| Crystal | System | Theory | Remark | Quadrupole coupling C_Q of ¹⁷O [MHz] |
|---|---|---|---|---|
| amorphous InGaZnO4 | O atom (bonded to 4 Zn; 3.01 Å from the defect) at an O vacancy (charge +2; the missing O was bonded to 3 In and 1 Zn; nearest metals In at 2.2 Å, In at 2.4 Å, Zn at 2.5 Å, In at 2.5 Å and Zn at 3.1 Å) | LAK on r2SCAN geometries | such values missed their lab check; a learned potential made the glass | 3.04 |